Formula  System  Functional  Remark  Principal ¹¹B hyperfine coupling constant of smallest magnitude [MHz]  Intermediate-magnitude principal value of A(¹¹B) [MHz]  Largest-magnitude principal value of the ¹¹B hyperfine tensor [MHz]  Part of the ¹¹B hyperfine constant a_iso due to core-electron spin polarization [MHz]
cubic BN  pair made of a B monovacancy and O replacing N, charge +1, spin 3/2, about C3v symmetry, nucleus: B with 4 N at 1.53 to 1.57 Å, 1.53 Å from the atom with the most spin, mean of 6 alike  DFT-HSE06  a state with opposed spins is lower; not HSE06's ground state; in a test radical the isotropic part was over 25% off the all-electron value  -5.13  -8.07  -8.88  0.72